Simulation summary

Task: estimate the transition-state theory on RPBE//r²SCAN+rVV10 result for the etch step (*O)2SiF2 + H(g) → (*O)SiHF2 + *O• (H• breaking the Si-O back bond, from the Si side) on α-quartz SiO2(0001) surface with 9.7 F atoms/nm² (A_cell = 1.44 nm²) (remark: r2SCAN+rVV10 missed its lab check on barriers; a lower path may exist; semilocal DFT tends to lower or remove radicals' barriers).
Answer: base-10 logarithm of the reaction rate in s⁻¹ per unoccupied site, starting from the gaseous reactant at 1 Torr and 25 °C -29.5, base-10 logarithm of the reaction rate in s⁻¹ per unoccupied site, starting from the gaseous reactant at 1 Torr and 250 °C -14.5 and base-10 logarithm of the reaction rate in s⁻¹ per unoccupied site, starting from the gaseous reactant at 1 Torr and 600 °C -6.5

Q: What does transition-state theory on r²SCAN+rVV10 give for the etch step (*Si)(*SiH)2Si• + XeF2(g) → (*Si)(*SiH)2SiF + XeF(g) (the dangling bond taking F from XeF2) on Si(110), with one H on each top Si atom (1.25 nm² cell) (remark: this method missed its lab check on barriers; a barrierless path may exist; semilocal DFT tends to lower or remove radicals' barriers)?
A: The base-10 logarithm of the reaction rate in s⁻¹ per unoccupied site, starting from the gaseous reactant at 1 Torr and 600 °C is 4.4.

Q: What does transition-state theory on r²SCAN+rVV10 give for the etch step (*Ge)(*GeH)2Ge(OH) + HF(g) → (*GeH)2GeF(OH) + *GeH (HF breaking the Ge-Ge back bond) on H/Ge(110) at a coverage of one H on every top-layer Ge atom (A_cell = 1.36 nm²) (remark: this method missed its lab check on barriers)?
A: The base-10 logarithm of the reaction rate in s⁻¹ per unoccupied site, starting from the gaseous reactant at 1 Torr and 25 °C is -18.9, the base-10 logarithm of the reaction rate in s⁻¹ per unoccupied site, starting from the gaseous reactant at 1 Torr and 250 °C is -9.4, the base-10 logarithm of the reaction rate in s⁻¹ per unoccupied site, starting from the gaseous reactant at 1 Torr and 600 °C is -4.3, the base-10 logarithm of the first-order rate constant in s⁻¹ for reaction of the adsorbed reactant at 25 °C is -18.1, the base-10 logarithm of the first-order rate constant in s⁻¹ for reaction of the adsorbed reactant at 250 °C is -4.9 and the base-10 logarithm of the first-order rate constant in s⁻¹ for reaction of the adsorbed reactant at 600 °C is 2.1.

Q: What does transition-state theory on rev-vdW-DF2//r²SCAN+rVV10 give for the ligand transfer F* + SiCl4 → Cl* + SiFCl3, which hands Cl to the added Zr atom (originally bonded to 6 F; already with 2 Cl in place of as many F) on β-ZrF4(100) with one added ZrF4 unit (1.54 nm² cell) (remark: r2SCAN+rVV10 missed its lab check on barriers)?
A: The log10 of the rate per vacant site in s⁻¹ for barrier crossing from the gas phase, 1 Torr and 150 °C is -5.9, the log10 of the rate per vacant site in s⁻¹ for barrier crossing from the gas phase, 1 Torr and 250 °C is -4.7, the log10 of the rate per vacant site in s⁻¹ for barrier crossing from the gas phase, 1 Torr and 350 °C is -3.9, the log10 of the first-order rate constant in s⁻¹ for reaction of the adsorbed reactant at 150 °C is 1.7, the log10 of the first-order rate constant in s⁻¹ for reaction of the adsorbed reactant at 250 °C is 3.6 and the log10 of the first-order rate constant in s⁻¹ for reaction of the adsorbed reactant at 350 °C is 4.8.

Q: What does transition-state theory on RPBE//r²SCAN+rVV10 give for the reaction Sb(CH3)3(g) → Sb(CH3)2* + CH3* (dissociative adsorption; Sb(CH3)2 goes to the As atom and CH3 to the Al atom) at two bonded surface atoms (bare Al and bare As) on AlAs(110) (clean surface) (A_cell = 1.36 nm²) (remark: r2SCAN+rVV10 missed its lab check on barriers; a higher saddle may lie on the way)?
A: The base-10 logarithm of the forward reaction rate (s⁻¹ per vacant site) for the gaseous reactant at 1 Torr and 400 °C is -8.0, the base-10 logarithm of the forward reaction rate (s⁻¹ per vacant site) for the gaseous reactant at 1 Torr and 550 °C is -6.3, the base-10 logarithm of the forward reaction rate (s⁻¹ per vacant site) for the gaseous reactant at 1 Torr and 700 °C is -5.1, the log10 of the first-order rate constant in s⁻¹ for barrier crossing from the adsorbed state at 400 °C is 2.2, the log10 of the first-order rate constant in s⁻¹ for barrier crossing from the adsorbed state at 550 °C is 4.2 and the log10 of the first-order rate constant in s⁻¹ for barrier crossing from the adsorbed state at 700 °C is 5.6.

Q: What does transition-state theory on rev-vdW-DF2//r²SCAN+rVV10 give for the reaction PH3(g) + CH3* → PH2* + CH4(g) (exchange with a surface group; the molecule's H atom bonds to the surface group's C atom, and the rest of the molecule stays on the surface) at a surface In atom at the trench's edge on β2(2×4) reconstruction of otherwise bare InAs(001) (co-adsorbed H on an adjacent As, slab supercell with 2.96 nm² surface area per side) (remark: not checked against measurements)?
A: The log₁₀ of the rate of crossing the barrier from the gas, per free site, in s⁻¹, at p = 1 Torr and T = 400 °C is -2.6, the log₁₀ of the rate of crossing the barrier from the gas, per free site, in s⁻¹, at p = 1 Torr and T = 550 °C is -1.7, the log₁₀ of the rate of crossing the barrier from the gas, per free site, in s⁻¹, at p = 1 Torr and T = 700 °C is -1.1, the log₁₀ of the first-order rate constant for reaction from the adsorbed state, in s⁻¹, at 400 °C is 4.3, the log₁₀ of the first-order rate constant for reaction from the adsorbed state, in s⁻¹, at 550 °C is 5.8 and the log₁₀ of the first-order rate constant for reaction from the adsorbed state, in s⁻¹, at 700 °C is 6.7.

Q: What does transition-state theory on RPBE//r²SCAN+rVV10 give for the reaction O-H* + TiCl4 → O-TiCl3* + HCl (first ligand exchange) on hydroxylated MgO (111) surface carrying 13.1 bridging OH per square nanometre (in-plane supercell area 0.91 nm²) (remark: r2SCAN+rVV10 missed its lab check on barriers; a lower path may exist; the path was followed in a higher electronic state; the saddle may be that of another motion)?
A: The log₁₀ of the rate of crossing the barrier from the gas, per free site, in s⁻¹, at p = 1 Torr and T = 200 °C is -3.8, the log₁₀ of the rate of crossing the barrier from the gas, per free site, in s⁻¹, at p = 1 Torr and T = 300 °C is -2.8 and the log₁₀ of the rate of crossing the barrier from the gas, per free site, in s⁻¹, at p = 1 Torr and T = 400 °C is -2.1.

Task: estimate the transition-state theory on HSE06-D3(BJ)//r²SCAN+rVV10 result for the etch step (*N)SiCl3 + HCl(g) → *NH + SiCl4(g) (HCl breaking the last Si-N back bond; once the site has reacted with 2 HCl) on β-Si3N4(0001) surface with 6.0 Cl atoms and 6.0 NH groups per nm² (A_cell = 1.50 nm²) (remark: r2SCAN+rVV10 missed its lab check on barriers; includes the strain of a crowded layer).
Answer: base-10 logarithm of the reaction rate in s⁻¹ per unoccupied site, starting from the gaseous reactant at 1 Torr and 25 °C -17.7, base-10 logarithm of the reaction rate in s⁻¹ per unoccupied site, starting from the gaseous reactant at 1 Torr and 250 °C -9.1, base-10 logarithm of the reaction rate in s⁻¹ per unoccupied site, starting from the gaseous reactant at 1 Torr and 600 °C -4.5, base-10 logarithm of the first-order rate constant in s⁻¹ for reaction of the adsorbed reactant at 25 °C -11.7 and base-10 logarithm of the first-order rate constant in s⁻¹ for reaction of the adsorbed reactant at 250 °C -2.1

Q: What does transition-state theory on rev-vdW-DF2//r²SCAN+rVV10 give for the reaction Zn(CH3)2(g) + H* → ZnCH3* + CH4(g) (exchange with a surface group; the molecule's C atom bonds to the surface group's H atom, and the rest of the molecule stays on the surface) at a surface P atom on InP(001)-2×2:H (one H per dimer, 1.39 nm² cell) (remark: not checked against measurements)?
A: The log₁₀ of the rate of crossing the barrier from the gas, per free site, in s⁻¹, at p = 1 Torr and T = 400 °C is -2.1, the log₁₀ of the rate of crossing the barrier from the gas, per free site, in s⁻¹, at p = 1 Torr and T = 550 °C is -1.3, the log₁₀ of the rate of crossing the barrier from the gas, per free site, in s⁻¹, at p = 1 Torr and T = 700 °C is -0.7, the log₁₀ of the first-order rate constant for reaction from the adsorbed state, in s⁻¹, at 400 °C is 5.7, the log₁₀ of the first-order rate constant for reaction from the adsorbed state, in s⁻¹, at 550 °C is 6.9 and the log₁₀ of the first-order rate constant for reaction from the adsorbed state, in s⁻¹, at 700 °C is 7.8.

Q: What does transition-state theory on HSE06-D3(BJ)//r²SCAN+rVV10 with a ωB97M-V cluster correction give for the reaction C2H2(g) → C2H2* (addition to dangling bonds; one C atom bonds to the bare site) at a bare C atom on otherwise H-covered diamond(110) (a neighbouring C bears H, 1.07 nm² cell) (remark: r2SCAN+rVV10 missed its lab check on barriers)?
A: The base-10 logarithm of the forward reaction rate (s⁻¹ per vacant site) for the gaseous reactant at 1 Torr and 700 °C is 0.2, the base-10 logarithm of the forward reaction rate (s⁻¹ per vacant site) for the gaseous reactant at 1 Torr and 900 °C is 0.7 and the base-10 logarithm of the forward reaction rate (s⁻¹ per vacant site) for the gaseous reactant at 1 Torr and 1100 °C is 1.1.

Q: What does transition-state theory on r²SCAN+rVV10 give for the reaction Ga(CH3)3(g) + NH2* → NH(Ga(CH3)2)* + CH4(g) (exchange with a surface group; the two bonds swap partners) at a surface In atom on otherwise H-terminated InN(0001) (0.75 ML H coverage, H on an adjacent In, 1.30 nm² surface cell) (remark: not checked against measurements; other bonds change too; the surface rearranged as it relaxed)?
A: The log₁₀ of the rate of crossing the barrier from the gas, per free site, in s⁻¹, at p = 1 Torr and T = 400 °C is -2.8, the log₁₀ of the rate of crossing the barrier from the gas, per free site, in s⁻¹, at p = 1 Torr and T = 550 °C is -2.2 and the log₁₀ of the rate of crossing the barrier from the gas, per free site, in s⁻¹, at p = 1 Torr and T = 700 °C is -1.7.

Q: What does transition-state theory on rev-vdW-DF2//r²SCAN+rVV10 give for the ligand transfer F* + Ga(CH3)3 → CH3* + GaF(CH3)2, which hands CH3 to a top Al atom (originally bonded to 2 O and 2 F) on am-Al2O3 with 7.2 F per nm² of surface (1.11 nm² slab cell) (remark: r2SCAN+rVV10 missed its lab check on barriers; a higher saddle may lie on the way; one patch of a glass that a learned potential made; the products lie above the transition state; the saddle may be that of another motion; the surface is metastable, as it has a lower form; this method's largest rise lies between other states)?
A: The log10 of the rate per vacant site in s⁻¹ for barrier crossing from the gas phase, 1 Torr and 150 °C is 3.6, the log10 of the rate per vacant site in s⁻¹ for barrier crossing from the gas phase, 1 Torr and 250 °C is 2.8, the log10 of the rate per vacant site in s⁻¹ for barrier crossing from the gas phase, 1 Torr and 350 °C is 2.3, the log10 of the first-order rate constant in s⁻¹ for reaction of the adsorbed reactant at 150 °C is 11.4, the log10 of the first-order rate constant in s⁻¹ for reaction of the adsorbed reactant at 250 °C is 11.6 and the log10 of the first-order rate constant in s⁻¹ for reaction of the adsorbed reactant at 350 °C is 11.8.